orthorhombic Sc₃CBi (Cmcm) / DFT (r2SCAN) / scandium 3d occupation number per atom 1.8 / normalized first moment of the occupied Sc 3d projected density of states about E_F -1.94 eV / carbon 2p occupation number per atom 3.5 / normalized first moment of the occupied C 2p projected density of states about E_F -2.54 eV / bismuth 6s occupation number per atom 1.7 / normalized first moment of the occupied Bi 6s projected density of states about E_F -11.63 eV
tetragonal Cu₂CdCl₄ (P4̄2m) / DFT (r2SCAN) / m_h (∥ ab) 2.9 m_0 / c-axis hole mass m_h,c 9.6 m_0
TlBiPa2O8 (I-4) / DFT (r2SCAN) / density of states effective mass for electrons 4.7 m_0 / effective density of states for electrons at T = 300 K 2.6e+20 cm⁻³ / energy offset of the second conduction band from the first 0.78 eV / hole mass 0.96 m_0 / density of states effective mass of holes 2.3 m_0 / N_V (300 K) 8.6e+19 cm⁻³
tetragonal Ag₅Ga₃ (P4̄m2) / DFT (r2SCAN) / silver 4d occupation number per atom 9.8 / normalized first moment of the occupied Ag 4d projected density of states about E_F -5.35 eV / gallium 4s occupation number per atom 1.4 / normalized first moment of the occupied Ga 4s projected density of states about E_F -6.31 eV / gallium 4p occupation number per atom 2.4 / normalized first moment of the occupied Ga 4p projected density of states about E_F -3.81 eV
trigonal Zr₂CuAuGa₂ (P3m1) / hybrid DFT (HSE06) / calculated E_g (with SOC) 0.00 eV
Ca3P (Pnma) / r2SCAN+rVV10 / P-site V_zz -2.57 ×10²¹ V/m² / electric field gradient asymmetry η at the phosphorus nucleus 0.43
tetragonal Sc₂MnCo₅B₂ (P4/mbm) / DFT (r2SCAN) / ΔE_f -0.4 eV atom⁻¹
CsTlAgBr3 (P21/m) / r2SCAN+rVV10 / cesium 5p occupation number per atom 6.0 / centre of gravity of the occupied Cs 5p states with respect to the top of the valence band -7.12 eV / thallium 6s occupation number per atom 2.0 / centre of gravity of the occupied Tl 6s states with respect to the top of the valence band -3.36 eV / thallium 6p occupation number per atom 0.8 / silver 4d occupation number per atom 9.9